First-principles data

Within Boltzmann equation in the hybrid HSE06, with Y's mass set to 45, orthorhombic CuYBaS3 (space group Cmcm, #63) (temperature: 300, mass of: Y, mass: 45.0) is found to have a proportion of lattice thermal conductivity due to interband phonon tunnelling at room temperature (Boltzmann transport, HSE06, modified mass for one element) of 7.51 %, a four-phonon scattering fraction for heat-carrying phonons at room temperature (BTE, HSE06, one element's mass changed) of 10.3 %, a phonon mean free path at 50% cumulative lattice thermal conductivity at room temperature (BTE, HSE06, one element's mass changed) of 13.1 nm, an a-axis lattice thermal conductivity at room temperature (BTE, HSE06, atomic mass of one element modified) of 3.33 W/(m·K), a κph,b (300 K, HSE06 BTE, modified mass for one atomic species) of 1.72 W/(m·K) and a HSE06 phonon thermal conductivity in the c direction at room temperature from the Boltzmann transport equation with the mass of one atomic species changed of 1.90 W/(m·K).
orthorhombic PtNa2Se2 (space group Cmc2_1, #36) was studied in r²SCAN+rVV10, where its atomic volume equals 21.9 A^3/atom.